At the HSE06 + Boltzmann transport with a constant mean free path level, bcc Rb (r2SCAN structure) (remark: the same calculation in r2SCAN missed its lab check) shows an apparent charge-carrier density from the modulus of the mean Hall constant at 295 K of 1.05 ×10²² cm⁻³ and a Hall mobility per nm of mean free path at 295 K of 2.24 cm² V⁻¹ s⁻¹.
According to transition-state theory on r2SCAN+rVV10, the reaction C3H9OSi* + H2O → C3H10OSi + OH* at a full inhibitor layer of (dimethylamino)trimethylsilane (bound by SiMe3(NMe2) + H* → SiC3H9* + C2H7N; 2.5 per nm²) on amorphous HfO$_2$ surface with an OH density of 6.7 nm⁻² (1.19 nm² cell, gas at 10 Pa) (remark: this method missed its lab check on layers' densities and losses; one patch of a glass that a learned potential made) has a common logarithm of k$_{des}$ in s⁻¹ for the volatile product at 250 °C of 11.8 and a base-10 logarithm of the reactive sticking coefficient, 250 °C of -4.7.
According to ωB97M-V//PBE0-D3(BJ), the gas-phase reaction TeMe(NEt2) → TeMe + NEt2 (remark: not checked against measurements; spin-orbit coupling is treated only roughly) has a bond dissociation energy at 298 K (as an enthalpy) of 159.6 kJ/mol, a reaction free energy at 298 K and 1 bar of 108 kJ/mol, a reaction free energy at 500 K and 1 bar of 72 kJ/mol and a reaction free energy at 700 K and 1 bar of 36 kJ/mol.
According to DFT (LDA), (Y, Al) co-substituted perovskite CaTiO$_3$ (2 Y on Ca sites and 2 Al on Ti sites per 8 formula units) (one quasi-random cell, stress-free, space group P1, pseudocubic axes a ≤ b ≤ c, single domain at 0 K and fixed strain) (remark: the same calculation in r2SCAN+rVV10 missed its lab check; the perovskite cell's tilts and polarity may come from its cation order; the cell is polar, so this may be a frozen ferroelectric's response; r2SCAN+rVV10 overestimates undoped CaTiO3's permittivity) has a lowest principal value of the static dielectric constant κ of 53.2, a middle eigenvalue of the static dielectric tensor of 58.8 and a static dielectric constant ε$_s$ (largest principal component) of 67.2.